Calculated properties

r²SCAN predicts that an O atom (bonded to 2 In and 2 Zn at 1.93 to 2.28 Å) in amorphous oxide with a metal composition of In:Ga:Zn = 5:1:3 (non-defective cell, melt-quench realization 5) (remark: such values missed their lab check; a learned potential made the glass) has a quadrupole coupling C_Q of ¹⁷O of 4.20 MHz and a field-gradient asymmetry η of 0.73.
rev-vdW-DF2 predicts that C adsorbed on W(100) (C at its most stable site, 1.2 atoms/nm²) has a height of C above the clean surface's top atoms of 0.60 Å, a distance from C to the nearest W of 2.17 Å and a Bader charge of C of -1.37 e.
HSE06 predicts that nitrogen substituting for oxygen near the interface of amorphous SiO2 on amorphous InGaZnO4 (interface 1, depth 2.5 Å into a-InGaZnO4, CN(Ga) = 1, CN(In) = 1, CN(Zn) = 1) (remark: one site in one model; its depth differs with its charge) has a net spin moment (charge state +5) of 0.00 μB, a length of the N atom's shortest bond, to O (charge state +5) of 1.166 Å and an intrinsic atomic orbital (IAO) charge of the N atom (charge state +5) of 0.36 e.
BEEF-vdW on rev-vdW-DF2 geometries predicts that an ordered monolayer of the phosphonic acid C6H6F9O3P (R-PO(OH)2 → RPO3H* + H*, R = 1H,1H,2H,2H-perfluorohexyl, H* on a surface anion) on bare AlN(10-10) surface (Γ = 3.24 molecules nm⁻², 1/cell) (remark: not checked against measurements; protons moved, so the layer isn't quite the equation's product) has a reaction energy per molecule (from the uncoated surface and the gas, negative if favourable) of -6.82 eV.
HSE06 gives Al on Si's site next to Al on Si's site in HfSiO4 (I41/amd) (charge -1, spin 1/2, about Cs symmetry, nucleus: Hf with 8 O at 2.07 to 2.32 Å, 2.19 Å from the atom with the most spin) (remark: this charge is never the stable one) a net spin on the atom (in its Voronoi cell) of -0.011 electrons, a net p spin on the atom (in its PAW sphere) of -0.001 electrons and a net d spin on the atom (in its PAW sphere) of -0.011 electrons.
G0W0@ωB97X-D3(BJ)//ωB97X-D3(BJ) gives gaseous TiCl4(OMe2) (name: tetrachloro(dimethyl ether)titanium) (remark: not checked against measurements) a binding energy of occupied level 7 (counted from the highest, with levels of like energy grouped) of 13.0 eV, a binding energy of occupied level 8 (counted from the highest, with levels of like energy grouped) of 13.4 eV, a binding energy of occupied level 9 (counted from the highest, with levels of like energy grouped) of 14.1 eV, a binding energy of occupied level 10 (counted from the highest, with levels of like energy grouped) of 14.6 eV, a binding energy of occupied level 11 (counted from the highest, with levels of like energy grouped) of 15.2 eV and a binding energy of occupied level 12 (counted from the highest, with levels of like energy grouped) of 17.3 eV.
harmonic transition-state theory on r2SCAN+rVV10//rev-vdW-DF2 gives Si2H6(a) → SiH3SiH2(a) + H(a) on the Rh(111) surface with a preadsorbed fluorine density of 11.9 atoms/nm² (simulation cell of 1.01 nm² in the surface plane) (remark: the same calculation in rev-vdW-DF2 missed its lab check on clean surfaces' barriers; an adsorbed state may be short-lived; it may split as it lands; the saddle has no imaginary mode on a rigid slab; the slab's lower magnetic state isn't used; may be too fast, as any rise to the separated fragments isn't counted; a reactant or product has no intact minimum) a log10 of the forward rate constant in s⁻¹ (200 °C) of 11.4, a log10 of the forward rate constant in s⁻¹ (300 °C) of 11.6 and a log10 of the forward rate constant in s⁻¹ (400 °C) of 11.8.
PBEsol gives perovskite SrZrO3 with 1 Y_Zr and 1 Nb_Zr substitutions in 8 formula units (lowest-energy ordering found, stress-free, P-1 symmetry, pseudocubic a ≤ b ≤ c, single-domain clamped crystal at 0 K) (remark: the same calculation in r2SCAN+rVV10 missed its lab check) a lowest principal static permittivity of 35.2, a middle principal static permittivity of 63.0 and a highest principal static permittivity of 72.6.
r2SCAN+rVV10 predicts that Cl-covered Co(0001) at a coverage of 19.0 Cl atoms/nm², starting from the clean surface (lateral cell area of 0.63 nm²) (remark: a lower structure may exist; a rebuilt layer, which a real surface needn't reach; from a provisional projection) has a mean ICOHP of the intact back bonds to Co before the modification (lifted surface Co bonded to 4 Cl of the added atoms) of -1.28 eV and a mean ICOHP of the intact back bonds to Co after the modification (lifted surface Co bonded to 4 Cl of the added atoms) of -0.11 eV.
TASK predicts that Al on Si's site near the interface of SiO2 on the polar faces of Al0.25Ga0.75N (5.7 Å into the amorphous SiO2 from interface 2, the N face, (000-1), of Al0.25Ga0.75N against SiO2, at a site bonded to 4 O) (remark: one site in one model; a metastable level in HSE06; includes a wider rearrangement of the stack; involves a charge at which the stack's own anions bond to each other; not converged with the cell's size; the same calculation in HSE06 missed its lab check) has a transition level above valence band of Al0.25Ga0.75N (+2/+1) of 0.06 eV.
HSE06 predicts that an N vacancy near the interface of Al2O3 on Al0.25Ga0.75N(0001) (3.5 Å into the Al0.25Ga0.75N from interface 2, the N face, (000-1), of Al0.25Ga0.75N against Al2O3, at a site bonded to 4 Ga) (remark: one site in one model; a metastable level; not converged with the cell's size; this method missed its lab check; includes rebonding) has a vertical level above valence band of Al0.25Ga0.75N (charge +3 to +2) of 2.24 eV, a relaxation energy after the vertical transition (charge +3 to +2) of 1.01 eV, a vertical level above valence band of Al0.25Ga0.75N (charge +2 to +3) of 0.07 eV, a relaxation energy after the vertical transition (charge +2 to +3) of 1.16 eV and a mass-weighted displacement ΔQ between the charge states (+3/+2) of 4.8 amu^½ Å.
PBEsol on r2SCAN geometries predicts that Pd migration by the vacancy mechanism in Ni3Si (Pm-3m) (on Ni's site, paired with a vacancy of Ni) (remark: the same calculation in r2SCAN missed its lab check; an upper bound) has an activation energy of diffusion at a fixed vacancy concentration of 1.04 eV.
HSE06 gives interstitial H in amorphous In-Ge oxide (In:Ge = 5:1) (mean over 9 sites with 2 In around the site) (remark: a learned potential made the glass; probably too shallow; leaves out levels buried in the valence band) a filled Kohn-Sham level of H relative to the conduction band minimum (charge -1) of -1.76 eV.
optB88-vdW//rev-vdW-DF2 predicts that the elementary step CHCHCHCHC* → CHCHC* + C2H2* over silicon-terminated ZrSi2(021) indexed with c < a < b (remark: not checked against measurements) has a reaction energy (each species adsorbed separately) of -0.51 eV.
HSE06-D3(BJ)//r2SCAN+rVV10 gives the etch step (*Ge)SiCl3 + *Ge-Cl → *Ge + *Ge + SiCl4(g) (SiCl4 leaving, with a neighbour's Cl; once the site has reacted with 2 Cl2) on (2×1) Si0.5Ge0.5(100) with one chlorine atom chemisorbed on each atom of the surface dimers (at the Si that starts bonded to Cl at 2.07, Cl at 2.07, Cl at 2.08, Cl at 2.68 and Ge at 2.55 Å, whose 2.55 Å bond breaks, 1.22 nm² cell) (remark: includes the strain of a crowded layer; its k-points omit Γ, so the gap may be too wide; one random arrangement of the alloy) a calculated gap of the thin slab with its surface states (before the step) of 1.98 eV, a highest occupied level of the slab (before the step, relative to vacuum) of -6.77 eV, a lowest unoccupied level of the slab (before the step, relative to vacuum) of -4.79 eV and a calculated gap of the thin slab with its surface states (at the transition state) of 1.48 eV.
HSE06 predicts that Va_Ga–S_N in wurtzite gallium nitride (#186) (charge +1, spin 3/2, about C3v symmetry, nucleus: Ga with 4 N at 1.93 to 1.94 Å, 1.93 Å from the atom with the most spin, mean of 6 alike) (remark: the ground state is unsure; the isotropic part lacks core polarization) has an isotropic ⁶⁹Ga hyperfine coupling a of -35.0 MHz and an axial ⁶⁹Ga hyperfine coupling b (A∥ = a + 2b) of 0.32 MHz.
RPBE + harmonic transition-state theory on rescaled r2SCAN geometries and vibrations predicts that interstitial phosphorus diffusion in titanium nitride (TiN) (#225) (lowest-energy state has P occupying a N site with that N displaced, partial pressures of PH3 and H2 both 1 bar, assuming dilute solution and no compound) (remark: not checked against measurements; the small cell strains the interstitial, raising its energy; the small cell strains the saddle, raising its energy; a lower path may have been missed) has a log10 of the permeability in atoms/(m s) (100 °C) of -105.3, a log10 of the permeability in atoms/(m s) (400 °C) of -47.9 and a log10 of the permeability in atoms/(m s) (800 °C) of -21.2.
transition-state theory on RPBE//r2SCAN+rVV10 predicts that the reaction O-H* + AlCl3 → O-AlCl2* + HCl (first ligand exchange) on hydroxylated (001) surface of anatase TiO2, bearing 4.7 terminal OH groups per square nanometre (1.28 nm² slab cell) (remark: r2SCAN+rVV10 missed its lab check on barriers; this method's largest rise lies between other states) has a log10 of the rate constant of crossing the barrier in s⁻¹ (from the adsorbed state, 100 °C) of -0.7, a log10 of the rate constant of crossing the barrier in s⁻¹ (from the adsorbed state, 200 °C) of 2.0, a log10 of the rate constant of crossing the barrier in s⁻¹ (from the adsorbed state, 300 °C) of 3.9 and a log10 of the rate constant of crossing the barrier in s⁻¹ (from the adsorbed state, 400 °C) of 5.1.
r²SCAN gives an O atom (bonded to 3 In and 1 Ga; 3.64 Å from the defect) at an O vacancy holding two H (charge 0; as two H on metals; the missing O was bonded to 4 In; nearest metals In at 2.1 Å, In at 2.2 Å, In at 2.4 Å, In at 2.6 Å and In at 3.8 Å) in amorphous oxide with a metal composition of In:Ga:Zn = 3:1:1 (remark: not checked against measurements; a learned potential made the glass; the structure isn't a minimum in HSE06; with the core hole its sign may differ) an initial-state O 1s binding-energy shift (relative to its element's mean in the defect-free film) of 0.25 eV and an initial-state O 1s binding-energy shift (relative to the same atom without the defect) of 0.00 eV.
LAK on r2SCAN geometries predicts that a Ga atom (bonded to 4 O; 3.40 Å from the defect) (the higher in coupling of 2 such) at an O vacancy (charge +2; the missing O was bonded to 1 In, 1 Ga and 1 Zn; nearest metals Ga at 1.9 Å, Zn at 2.1 Å, In at 3.0 Å, In at 3.1 Å and In at 3.4 Å) in amorphous In-Ga-Zn oxide (In:Ga:Zn = 1:2:1) (remark: such values missed their lab check; a learned potential made the glass; the structure isn't a minimum in HSE06; includes a lasting rearrangement of the glass) has a quadrupole coupling C_Q of ⁷¹Ga of 20.3 MHz.
optB86b-vdW predicts that monolayer GaSe on a polar monolayer of CuBiP2Se6 (√3×√3 on 1×1 cells, rotated by 30°, the polar layer strained to fit, the polar layer's dipole towards GaSe, which lies on its side with the Cu) (remark: not checked against measurements) has a calculated band gap of 1.19 eV.
rev-vdW-DF2//r2SCAN+rVV10 gives the reaction O-H* + Mg(EtCp)2 → O-Mg(EtCp)* + EtCpH (first ligand exchange) on hydroxylated α-Al2O3(0001) slab carrying 15.3 bridging OH groups per square nanometre (periodic cell with a 1.37 nm² cross section) (remark: r2SCAN+rVV10 missed its lab check on barriers) an activation barrier (from the adsorbed state) of 0.89 eV, a transition-state energy (relative to the separated reactants) of -0.51 eV, a reverse barrier (from the adsorbed products) of 1.40 eV and an overall barrier (largest rise from any state to a later one, desorption included) of 0.89 eV.
r2SCAN ΔSCF on r2SCAN+rVV10 geometries predicts that a surface O atom (bonded to Hf, and to W of the adsorbate; 1.1 Å above the adsorbate-free surface's top heavy atom) beside intact adsorbed WF6 on clean m-HfO2(001) (coverage 0.95 × 10¹⁴ cm⁻²) (remark: its lab check passed, but had no case like this; the surface is metastable, as it has a lower form; at best metastable, as a reacted form is lower; a bond of the surface opens) has an initial-state part of the O 1s shift (relative to the substrate's own line) of 1.83 eV.
HISS gives Ga_Ge–Ga_Ge in diamond-cubic germanium (#227) (spin-polarized, total moment 1 μB at charge state -1 and 0 μB at charge state -2) (remark: the pair isn't bound at some charges; from an extrapolated curve; such barriers missed their lab check, and real ones can be far lower) a classical capture barrier from the configuration-coordinate curves (electron capture at charge -1) of 0.21 eV, a Marcus capture barrier (electron capture at charge -1) of 0.37 eV, a classical capture barrier from the configuration-coordinate curves (hole capture at charge -2) of 0.08 eV and a Marcus capture barrier (hole capture at charge -2) of 0.03 eV.
r2SCAN+rVV10 predicts that Ti(NMe2)4 adsorbed on a free monolayer of WS2 (coverage 0.72 per nm², intact) has a net Bader charge on the adsorbate of 0.02 e and a vacuum level shift on adsorption of -0.16 eV.
r2SCAN+rVV10 gives the reaction As-Se + NH3 → As-NH2 + H-Se of one molecule with one As-Se bond in amorphous phase of As2Se3 (for the bond that gave the lowest TS in the search) (remark: barely checked against measurements; a learned potential made the glass; probably about 0.2 eV too low, to judge by coupled cluster on molecules) an activation barrier (from the molecule's lowest state beside the bond) of 0.99 eV.
r²SCAN predicts that the V_Al–Br complex in trinickel aluminide (Ni3Al) (#221) (Br in 12-fold Ni coordination) (remark: run without spin, though r2SCAN would give the crystal moments) has a vibrational energy ħω of Br in the fixed host (lowest of three modes) of 11 meV, a vibrational energy ħω of Br in the fixed host (middle of three modes) of 11 meV and a vibrational energy ħω of Br in the fixed host (highest of three modes) of 11 meV.
harmonic transition-state theory on optB88-vdW//rev-vdW-DF2 predicts that the reaction SiF3N(CH3)2* → N(CH3)2* + SiF3* on Si-terminated PtSi(011) (axes b < a < c) (remark: the same calculation in rev-vdW-DF2 missed its lab check on barriers) has a log10 of the reaction probability per collision from the gas (300 °C) of -1.5.
RPBE on r2SCAN geometries predicts that gallium diffusing by the vacancy mechanism in niobium monocarbide (NbC) (#225) (Nb-site substitutional–vacancy pair, vacancy also on the Nb site) (remark: not checked against measurements; the ideal crystal is unstable in this method; activation energies built on it missed their lab check) has a migration barrier (in all three dimensions) of 4.12 eV and a top of the highest hop in which the guest moves (above the lowest guest-vacancy pair) of 0.73 eV.
HSE06 on r2SCAN+rVV10 geometries predicts that Ga,P co-doped antipolar orthorhombic Pbca Hf0.5Zr0.5O2 with 6.25% Ga and 6.25% P on the cation sites (zero external stress, random alloy modelled by one Hf14Zr14Ga2P2O64 SQS) (remark: not checked against measurements) has a calculated band gap (counting any defect levels) of 5.06 eV.
ωB97M-V//ωB97X-D3(BJ) predicts that the homogeneous gas reaction in which TaHI4 and SiH4 swap ligands to yield TaH2I3 and SiH3I (remark: not checked against measurements) has an activation enthalpy at 298 K (from separated reactants, singlet path) of 77.6 kJ/mol.
r2SCAN+rVV10 on rescaled r2SCAN geometries gives Cl_i in Nb4N3 (#139) (Cl2 partial pressure of 1 bar, provided no compound precipitates) (remark: not checked against measurements) a log10 of the solubility in Cl atoms per host atom (100 °C) of -37.6, a log10 of the solubility in Cl atoms per host atom (400 °C) of -23.3 and a log10 of the solubility in Cl atoms per host atom (800 °C) of -16.6.